ruthenium metal (Ru) (P6_3/mmc), random distribution of Cu on the Ru sublattice, N_defects/N_sites = 12.0/100, static ions, directional average by LDA + Kubo-Greenwood on PBEsol geometries => residual resistivity ρ_0 48.2 micro-ohm cm, residual resistivity per unit defect concentration 4.0 μΩ cm per % of sites
a-InGaZnO4 terminated by OH at an areal density of 6.9 nm⁻², band of the Ga-O stretch of OH bonded to Ga and Mo (one mode per cell) at the reacting site before the step O-MoO2Cl* + H2O → O-MoO2(OH)* + HCl (earlier: MoO2Cl2 binds at O-H and loses Cl as HCl), cell covering 1.2 square nanometres by r2SCAN+rVV10 (remark: such values missed their lab check in r2SCAN+rVV10; one small patch, and a learned potential made the glass) => harmonic frequency 587 cm⁻¹, harmonic frequency of the deuterated isotopologue (D replacing H) 558 cm⁻¹
tungsten monocarbide (WC) (P-6m2), La in solid solution, Δμ_i ≤ 0 and vacancy E_f ≥ 0 as the only bounds on the rich limits, no limits from other compounds by PBEsol on r2SCAN geometries (remark: the same calculation in r2SCAN missed its lab check; may not be converged with the cell's size; this route is in doubt) => W-rich equilibrium activation enthalpy of diffusion via V_W, with its most stable site as the zero of energy 9.49 eV, equilibrium activation energy for diffusion by the W vacancy mechanism, relative to its most stable site (C-rich limit) 9.00 eV
In-Ga-O in the amorphous phase (In:Ga at. ratio 3:1), In atom (bonded to 5 O and 1 H; to 5 O without the defect; 2.01 Å from the defect) at interstitial H (charge -1; as H on metal; nearest metals In at 1.7 Å, In at 2.0 Å, In at 3.0 Å, In at 3.3 Å and In at 3.4 Å) by HSE06 on r2SCAN geometries (remark: such values missed their lab check, which had only other elements; a learned potential made the glass; usually not the lowest form at this charge) => ¹¹⁵In quadrupole coupling C_Q (eQV_zz/h) 140 MHz
beta-gallia (C2/m), Li substituting for Ga neighboring Si substituting for Ga, lowest-energy configuration for each charge state by HSE (remark: the supercell may bias an open shell's anisotropy; not checked against measurements) => sensitivity of the defect formation energy to biaxial tensile strain in the (001) plane, charge state +1, electron chemical potential at the VBM -10 meV/%, dE_f/dε (uniaxial stress ∥ [100], tensile ε > 0, q = +1, E_F = E_VBM) -22 meV/%
the aqueous cleavage of the Si-O bond of SiF2-O in the ring SiF2O(SiH2O)3 (a cluster model of SiO2) by H3PO4, 3 further explicit waters, etchant at 1 mol/L, associative path by ωB97M-V/C-PCM//B3LYP-D4 (remark: this method missed its lab check; the change with temperature is unreliable) => decadic logarithm of the Eyring–Polanyi rate per bond in s⁻¹ at 80 °C with etchant at 1 mol dm⁻³ 1.6, decadic logarithm of the Eyring–Polanyi rate per bond in s⁻¹ at 160 °C with etchant at 1 mol dm⁻³ 1.4
amorphous 1:3:2 indium-gallium-zinc oxide, O atom (of a hydroxyl; neighbours Zn at 2.00 Å (which has 5 O), In at 2.26 Å (4 O); H at 0.965 Å; 0.97 Å from the defect) at interstitial H (charge -1; as a hydroxyl; nearest metals Ga at 2.4 Å, Zn at 2.4 Å, In at 2.7 Å, Ga at 3.0 Å and Ga at 3.0 Å) by LAK on r2SCAN geometries (remark: such values missed their lab check; a learned potential made the glass; metals trap two of the electrons, and in HSE06 such forms are almost never as stable as charge +1) => ¹⁷O NMR quadrupolar coupling parameter C_Q -7.36 MHz, asymmetry parameter of the nuclear quadrupole interaction 0.30
non-crystalline Nb2O5, reaction Nb-O + NH3 → Nb-NH2 + H-O of one molecule with one Nb-O bond, one site chosen for a low-lying TS, d(Nb–O) = 1.84 Å, ∠Nb–O–Nb = 132°, 5 O on the attacked Nb, 2 Nb on the leaving O by r2SCAN+rVV10 (remark: not checked against measurements; a learned potential made the glass; other bonds change too; the search is unsure in glasses with a metal) => relative energy ΔE of the reactant complex (free gas + empty glass = 0) -1.47 eV
3R-molybdenum(IV) sulfide (R3m), Pd substituting for Mo by HSE (remark: less sure for a partly filled d or f shell; a charge may not be stable; a lower state may be missing) => (−/2−) thermodynamic transition level above the valence band edge 1.14 eV, (−/2−) thermodynamic transition level below the conduction band edge 0.16 eV
Ta(110) (clean surface), surface Ta atom (bonded to 10 Ta, and to 2 C and W of the adsorbate; level with the adsorbate-free surface's top heavy atom) beside reacted W(CO)6 (split into C5O5W (on Ta) and CO (on Ta)), adsorbed at a surface density of 0.81 × 10¹⁴ per cm² by RPBE ΔSCF on r2SCAN+rVV10 geometries (remark: its lab check passed, but had no case like this; other products may be lower) => binding energy of the Ta 4f7/2 photoemission line (zero at the Fermi level, calibrated using one measured line) 22.02 eV, Ta 4f7/2 CLS relative to the substrate component 0.45 eV
bilayer of ZrSSe (S-Zr-Se from the bottom) on ZrSSe (Se-Zr-S from the bottom) with its upper layer shifted 5/6 of the cell's long diagonal from AcB BaC stacking, sites lettered from the bottom, anions in capitals, AcB CbA is at 1/3 by r2SCAN+rVV10 (remark: not checked against measurements) => energy of this stacking minus that of AcB CbA stacking 26.11 meV per unit cell, interlayer spacing d (between the facing atomic planes) 3.324 angstrom
NiSi(010) (clean surface, Pnma indexing, b = shortest axis), C atom (bonded to 3 H and N; C-N 1.45 Å; one of 8 alike) of intact adsorbed Ta(NMe2)5, adsorbed at a surface density of 0.44 × 10¹⁴ per cm² by RPBE ΔSCF on r2SCAN+rVV10 geometries (remark: not checked against measurements; the thin slab distorts; the surface is metastable, as it has a lower form; at best metastable, as a reacted form is lower; the hole is probably overscreened in this small cell; a charge-transfer final state, so the main line may lie higher) => C 1s XPS chemical shift vs. C bonded to 3 H and N in gas-phase Ta[N(CH3)2]5 (adsorbate-free surface work function added) 0.72 eV
O interstitial near the Si(001) interface with HfO2, 0.9 Å into the Si from interface 2, lower (001) face of Si against HfO2, bonded to 2 Si at charge 0 and to 2 Si at charge -2 by HSE (remark: one site in one model; one charge is only metastable; the defect moves or rebonds away from this site; this method missed its lab check) => thermodynamic transition level ε(0/-2) relative to the Si valence band maximum 1.53 eV, trap depth below the Si conduction band, 0/-2 transition -0.41 eV, thermodynamic charge-state transition energy (0/-2) measured from the valence band top of amorphous HfO2 4.39 eV, energy from the 0/-2 transition level up to the amorphous HfO2 CBM 1.16 eV
CH3C(CH2)CH3 adsorbed on Si-terminated tetragonal WSi2(112) precovered with 14.5 Si per nm², 1.24 nm² cell by r2SCAN+rVV10//rev-vdW-DF2 (remark: the same calculation in rev-vdW-DF2 missed its lab check on clean surfaces; the surface itself rearranges; an adsorbed state may be short-lived; the search may have missed a lower arrangement of the layer) => ΔE_ads (negative for stable adsorption) -2.21 eV, change in adsorbate binding energy from the clean surface (positive = weakened, negative = strengthened) -0.78 eV
amorphous In-Ga-Zn oxide (In:Ga:Zn = 1:1:2), O atom (bonded to 1 In, 2 Ga and 1 Zn; 3.09 Å from the defect) at interstitial H (charge -1; as H on metal; nearest metals Ga at 1.7 Å, Zn at 2.2 Å, In at 2.2 Å, Zn at 2.8 Å and In at 3.1 Å) by HSE06 on r2SCAN geometries (remark: such values missed their lab check; a learned potential made the glass; usually not the lowest form at this charge) => ¹⁷O NMR quadrupolar coupling parameter C_Q 1.32 MHz
2H-tungsten disulphide, interstitial Mo by DD-RSH-CAM (remark: a lower state may be missing; less sure for a partly filled d or f shell; a charge may not be stable; this method missed its lab check) => (3+/2+) thermodynamic transition level above the valence band edge 0.01 eV, (3+/2+) thermodynamic transition level below the conduction band edge 1.61 eV, (0/−) thermodynamic transition level above the valence band edge 1.39 eV, (0/−) thermodynamic transition level below the conduction band edge 0.23 eV
F-covered monoclinic ZrO2(-111), 18.0 F atoms/nm², reaction Zr(hfac)* + 3 F* → Zr vacancy + ZrF3(hfac)(g) at a top Zr atom (originally bonded to 6 F; already out on the surface, 6.4 Å from its lattice site), rebuilt surface structure, A_cell = 1.33 nm² by ωB97M-V//r2SCAN+rVV10 (remark: not checked against measurements; the surface has many rebuilt forms, and lower ones may exist; the surface is metastable, as it has a lower form) => energy to desorb the etch product 3.09 eV
zircon-type hafnium orthosilicate, Al substituting for Si neighboring a Si antisite on the Hf site, charge 0, spin 1/2, about C1 symmetry, nucleus: O with 1 Si at 1.63 Å and 2 Hf at 2.13 to 2.24 Å, 4.92 Å from the atom with the most spin by r2SCAN on HSE06 geometries (remark: a lower, rearranged state exists; the sign means little, as η is near 1) => e²qQ/h for ¹⁷O -2.56 MHz
hydroxylated monoclinic HfO2(-111), with 2.3 terminal OH and 2.3 bridging OH per nm², band of the Hf-O stretch of O bonded to two Hf and Ru (the lower in wavenumber of 2 such; one mode per cell) at the reacting site after the step O-H* + RuCp2 → O-Ru(C5H5)* + CpH, 1.3 nm² cell by r2SCAN+rVV10 (remark: such values missed their lab check in r2SCAN+rVV10; the product may have lower forms; less sure, as it couples to atoms that were held) => harmonic frequency 513 cm⁻¹
adsorbed CO2 on Rh(211) with preadsorbed CO at 5.6 per nm², 1.07 nm² of surface per periodic cell by r2SCAN+rVV10//rev-vdW-DF2 (remark: the same calculation in rev-vdW-DF2 missed its lab check on clean surfaces; the slab's lower magnetic state isn't used; it binds differently on the clean surface) => change in adsorbate binding energy from the clean surface (positive = weakened, negative = strengthened) 0.62 eV
ScAl (Pm-3m), randomly placed Sc atoms on Al sites, 6.1 per 100 lattice sites, or 12% of the Al sites, begun with parallel moments, atoms at rest, averaged over directions, two spin channels in parallel by r2SCAN + Kubo-Greenwood on PBEsol geometries (remark: spin mixing could raise it; this functional tends to overestimate metals' moments; relaxed without spin) => residual resistivity ρ_0 128 micro-ohm cm, residual resistivity per unit defect concentration 21 μΩ cm per % of sites
non-crystalline La2Hf2O7, reaction La-O + NH3 → La-NH2 + H-O of one molecule with one La-O bond, for the bond with the lowest-energy transition state found by r2SCAN on r2SCAN+rVV10 geometries (remark: barely checked against measurements; a learned potential made the glass; probably about 0.2 eV too low, to judge by coupled cluster on molecules; the search is unsure in glasses with a metal) => barrier to reaction from the molecule's energetically most favourable state beside the bond 0.14 eV
interstitial H near the HfO2/In-terminated InAs(001) interface, 2.1 Å into the InAs from interface 1, the upper cation-terminated (001) face of InAs against HfO2, bonded to 1 As at charge +1, bonded to 1 In at charge -1, Fermi level at the VBM of InAs, against H2 molecules by HISS (remark: one site in one model; not checked against measurements) => formation energy for a defect charge of +1 -0.22 eV, formation energy for a defect charge of 0 1.12 eV, formation energy for a defect charge of -1 2.20 eV
H_i near the o-Hf0.5Zr0.5O2(100)/a-Al2O3 interface, distance to interface 1 = 1.4 Å, in a-Al2O3, CN(O) = 1 at q = +1, CN(Hf) = 1 and CN(Zr) = 1 at q = -1 by r²SCAN (remark: one site in one model; its depth differs with its charge; the same calculation in HSE06 missed its lab check) => ε(+1/-1) − E_VBM (orthorhombic Hf0.5Zr0.5O2) 3.43 eV